Simulation summary

monoclinic Cr5Te2Se6 in C2/m was studied in r²SCAN, where its magnetic moment at the Te site equals -0.24 Bohr magnetons.
Within r²SCAN+U, triclinic Ca2MgFe(CO3)4 in P-1 is found to have a magnetic moment at the Fe site of 3.50 Bohr magnetons.
Within r²SCAN, TiNi15Zn4 in P4/mmm is found to have a magnetic moment at the Ti site of -0.16 Bohr magnetons.
orthorhombic Ti2Mn3Si4 in Cmce was studied in r²SCAN, where its magnetic moment at the Ti site equals -0.07 Bohr magnetons.
Within r²SCAN, orthorhombic Mn6Co5Zn in Cmmm is found to have a magnetic moment at the Zn site of -0.08 Bohr magnetons.
orthorhombic ScNi6In6 in Immm was studied in r²SCAN, where its magnetic moment at the Sc site equals 0.04 Bohr magnetons.
cubic Sc12Co6Ag in Im-3 was studied in r²SCAN, where its magnetic moment at the Sc site equals 0.17 Bohr magnetons, its magnetic moment at the Co site equals -0.72 Bohr magnetons and its magnetic moment at the Ag site equals 0.14 Bohr magnetons.
monoclinic BaPuCl5 in C2/c was studied in r²SCAN+U, where its magnetic moment at the Pu site equals 4.69 Bohr magnetons.
When Fe3Pt (ordered fcc, Pm-3m) is measured, the ordered moment is 0.5 μB (for Pt). Within r²SCAN, tetragonal Fe3Pt in I4/mmm is found to have a magnetic moment at the Pt site of 0.44 Bohr magnetons.
Within r²SCAN, tetragonal MgCoPt2 in P4/mmm is found to have a magnetic moment at the Co site of 2.23 Bohr magnetons and a magnetic moment at the Pt site of 0.21 Bohr magnetons.
Within r²SCAN+rVV10, trigonal (CH3NH3)2KRuBr6 in P-3m1 is found to have a magnetic moment at the Ru site of 0.79 Bohr magnetons.
Within r²SCAN, cubic VCr3 in Fm-3m is found to have a magnetic moment at the V site of -1.41 Bohr magnetons.